Q: What does DFT (r2SCAN) give for the (110) face of orthorhombic HgNi$_2$Tb$_6$ (Immm) (no spin)?
A: The work function is 3.32 eV.

Task: estimate the DFT (r2SCAN) result for the (411) face of tetragonal IrRh$_8$ (I4/mmm).
Answer: work function 4.93 eV

Q: What does DFT (r2SCAN) give for the (151) face of orthorhombic Bi$_2$Au$_2$Ca$_3$ (Cmmm)?
A: The work function is 3.51 eV.

Q: What does DFT-LDA give for the (001) face of orthorhombic Ru$_2$Si (Pnma)?
A: The work function is 4.92 eV.

Task: estimate the DFT (r2SCAN) result for the (151) face of orthorhombic V$_2$B$_3$ (Cmcm).
Answer: work function 4.25 eV

Task: estimate the DFT (r2SCAN) result for the (100) face of monoclinic Al$_2$Y$_2$Ge$_3$ (C2/m).
Answer: work function 4.03 eV

Task: estimate the DFT (r2SCAN) result for the (11$\bar{2}$4) face of hexagonal MnSb.
Answer: work function 4.37 eV

Q: What does DFT (PBEsol) give for the (0001) surface of NaHf3N4 (P63/mmc)?
A: The work function is 2.34 eV.

Task: estimate the DFT (r2SCAN) result for the (110) face of tetragonal Ga$_7$Cu$_2$Ir (P4/mnc).
Answer: work function 4.17 eV

Q: What does DFT (r2SCAN) give for the (010) face of orthorhombic RhLaCa$_2$ (Pnma)?
A: The work function is 2.66 eV.

As measured, Mn (I-43m) has a work function of 4.14 eV (contact potential).
Q: What does DFT (r2SCAN) give for the (100) face of cubic Mn (Im$\bar{3}$m)?
A: The work function is 3.51 eV.

Task: estimate the DFT (r2SCAN) result for the (210) face of orthorhombic VNbP (Pnma).
Answer: work function 4.31 eV

Q: What does DFT (r2SCAN) give for the (110) surface of Ti2NbSb (P4/mmm)?
A: The work function is 4.12 eV.

Task: estimate the DFT (r2SCAN) result for the (10-14) surface of CaTaN2 (R-3m).
Answer: work function 1.86 eV

Q: What does DFT (r2SCAN) give for the (104) face of tetragonal Ru$_4$TaHf$_3$ (P4/mmm)?
A: The work function is 4.48 eV.

Q: What does DFT (r2SCAN) give for the (11$\bar{2}$6) face of rhombohedral Al$_7$Cu$_2$Y$_3$ (R$\bar{3}$m)?
A: The work function is 3.78 eV.

Q: What does r2SCAN+D4 give for the (101) surface of SiS (Pnma)?
A: The work function is 5.28 eV.

Task: estimate the DFT (r2SCAN) result for the (105) surface of Dy5AuTl4 (P4/mmm).
Answer: work function 3.77 eV

Task: estimate the DFT (PBEsol) result for the (102) face of tetragonal Be$_3$Co$_4$B (P4/mmm).
Answer: work function 4.63 eV

Task: estimate the DFT (r2SCAN) result for the (101) face of tetragonal Ga$_6$TiLi (P4/mmm).
Answer: work function 4.15 eV

Q: What does DFT (r2SCAN) give for the (100) face of orthorhombic OsTbB$_2$ (Pnma)?
A: The work function is 2.77 eV.

Q: What does DFT (r2SCAN) give for the (130) surface of ZrGe2 (Cmcm)?
A: The work function is 4.16 eV.

Task: estimate the r2SCAN+D4 result for the (0001) surface of Sb10Se3 (R-3m).
Answer: work function 4.23 eV

Task: estimate the DFT (r2SCAN) result for the (20$\bar{2}$1) face of hexagonal Pb$_3$Li$_2$Na (P6/mmm).
Answer: work function 3.42 eV

Q: What does DFT (r2SCAN) give for the (100) face of orthorhombic Al$_3$Sc$_7$ (Cmmm)?
A: The work function is 3.36 eV.

Q: What does DFT (r2SCAN) give for the (210) face of tetragonal Co$_4$Fe$_5$ (I4/mmm)?
A: The work function is 4.28 eV.

Task: estimate the DFT (r2SCAN) result for the (210) surface of Li2AuGa (F-43m).
Answer: work function 3.49 eV

Task: estimate the DFT (PBEsol) result for the (10$\bar{1}$7) face of rhombohedral Hf$_4$N$_3$ (R$\bar{3}$m).
Answer: work function 3.10 eV

Task: estimate the DFT (r2SCAN) result for the (001) face of tetragonal MoHfN (P4/nmm).
Answer: work function 2.95 eV

Task: estimate the DFT (r2SCAN) result for the (10$\bar{1}$0) face of hexagonal Ti$_3$C$_2$P (P6$_3$/mmc).
Answer: work function 4.47 eV

Q: What does DFT (r2SCAN) give for the (105) surface of Sc4HfN5 (Immm)?
A: The work function is 2.32 eV.

Q: What does DFT (r2SCAN) give for the (111) face of tetragonal Pt$_2$Ge (I4/mmm)?
A: The work function is 5.02 eV.